Simulation summary

the reaction SiH3CH3* → CH3* + SiH3* on Si-terminated CoSi2(111) precovered with 5.4 Co per nm², 1.12 nm² cell by r²SCAN+rVV10//rev-vdW-DF2 (remark: the same calculation in rev-vdW-DF2 missed its lab check on clean surfaces' barriers; may include the slab's own magnetism; only an estimate, as no saddle converged; it binds differently on the clean surface) → energy of the transition state less that on the clean surface, both relative to the gas -2.57 eV
gas-phase reaction of NiCl2 with CH4 giving the oxidative-addition product NiH(CH3)Cl2 by ωB97X-D3(BJ) (ωB97X-V for some structures) (remark: a species has a lower, rearranged form) → reaction entropy at 298 K and 1 bar -122.3 J/(mol K), zero-point contribution to the reaction enthalpy -2.3 kJ/mol
MoF5 + HN(CH3)2 → Mo(N(CH3)2)F4 + HF (protonolysis, gas phase) by ωB97X-D3(BJ) → Mo-N distance (new bond in the first product) 1.86 Å, Mo-N Mayer bond order (new bond in the first product) 1.33, Hirshfeld charge on the Mo in the first product 0.96 e, H-F distance (new bond in the second product) 0.93 Å, H-F Mayer bond order (new bond in the second product) 0.97
Sn monomer on Ni(100) by RPBE (remark: the same calculation in r2SCAN+rVV10 missed its lab check on barriers) → hopping diffusion barrier in the easiest direction 0.447 eV
rutile titania (space group P42/mnm, #136), hydrogen–gallium complex (H_{i}–Ga_{Ti}), charge -1, spin 1/2, about C1 symmetry, nucleus: O with 3 Ti at 1.89 to 2.04 Å, 2.04 Å from the atom with the most spin by DD-PBE0 on HSE06 geometries → isotropic ¹⁷O hyperfine coupling a 4.83 MHz, axial ¹⁷O hyperfine coupling b (A∥ = a + 2b) -2.18 MHz, quadrupole coupling eQVzz/h of ¹⁷O 1.22 MHz, net spin on the atom (in its Voronoi cell) 0.013 electrons
a-HfO2/a-SiO2 MIM structure (TiN(001) electrodes, added O dose of 1.7 × 10¹⁴ atoms/cm²), Ti atom (bonded to 1 O at 2.02 Å and 4 N at 2.04 to 2.17 Å; 2.2 Å from the defect's centre; in the electrode's outer plane against the amorphous HfO2) at an N vacancy (in the electrode's outer plane against the amorphous HfO2) in a stack by PBEsol ΔSCF on r²SCAN geometries (remark: atoms' shifts narrowly missed their lab check; one small model of the interface; the stack has a lower, rebuilt form) → core-level Ti 2p binding-energy shift (relative to the same atom without the defect) -0.30 eV, initial-state part of the Ti 2p shift (relative to the same atom without the defect) -0.30 eV, final-state (screening) part of the Ti 2p shift (relative to the same atom without the defect) 0.00 eV
monoclinic hafnia, titanium–fluorine complex (Ti_{Hf}–F_{O}), charge 0, spin 1/2, on the O site with 3 Hf at a mean 2.08 Å, about C1 symmetry, nucleus: Ti with 6 O at 2.00 to 2.32 Å and 1 F at 2.21 Å, part of the defect and with the most spin by DD-PBE0 on HSE06 geometries (remark: not checked against measurements; the sign means little, as η is near 1) → quadrupole coupling eQVzz/h of ⁴⁷Ti -48.7 MHz
interstitial B at the Σ9 (221)[1-10] symmetric tilt grain boundary in CsCl-type NiAl, B boundary coverage Γ = 1/(0.25 nm²), extension normal to the boundary at 0 K with the in-plane lattice clamped, bicrystal with 56 sites, least width 4.0 Å and 14 Å between adjacent boundaries, its length with clean boundaries defining zero strain by r2SCAN (remark: a lower structure of the boundary may exist; not fully relaxed) → radius of the largest void, to the nearest nucleus (at 30% strain) 3.1 Å, largest lateral slip between neighbouring atoms (at 30% strain) 2.2 Å